Calculated properties

With SCAN, we obtain for Co3Sc2Si in P63/mmc, #194 (remark: doubtful: it includes the strain energy of another functional's geometry) a formation energy per atom of -0.55 eV per atom.
Calculations on CuTa4 in I4/m, #87 with LDA yield a calculated electronic band gap of 0.00 eV.
With rev-vdW-DF2, we obtain for B4Mn2Nb in Immm, #71 a net spin moment of 0.53 Bohr magnetons per atom.
Calculations on Ga2InLa3Rh2 in Amm2, #38 with PBEsol yield a lattice constant a of 4.046 Å, a lattice parameter b of 13.19 Å, a c-axis length of 7.011 Å, a density of 7.782 g/cm³ and a mean nearest-neighbour (NN) spacing of 2.794 Å.
Calculations on GaHfLiPt in F-43m, #216 with PBEsol yield a static dielectric constant ε0 of 23.5.
With N12, we obtain for C2H8ClN in C2/m, #12 a calculated electronic band gap of 5.65 eV.
With HSE06, we obtain for La2S2Te in I4/mmm (remark: doubtful: it includes the strain energy of another functional's geometry) a formation energy per atom of -2.03 eV per atom.
With HSE06, we obtain for AgCrLiO4 in I-4, #82 (+3.6% uniaxial deformation along [001]) an average transverse strain of -1.651 %.